Computed values

At the DFT-r2SCAN level, silver hexafluorophosphate (R3̄) shows a C11 of 32.3 GPa, a C12 of 11.9 GPa, a C13 of 13.6 GPa, a C33 of 36.0 GPa, a C44 of 11.4 GPa and a C14 of -5.1 GPa. According to r2SCAN + spin-orbit coupling, hydrogen sulfide (Pbcm) has a spin splitting of the valence band of 0.00 meV, a coefficient α of the SOC-induced valence-band spin splitting of 0.00 eV Å, a spin splitting ΔCB of 0.00 meV and a spin-splitting coefficient α for conduction electrons of 0.00 eV Å.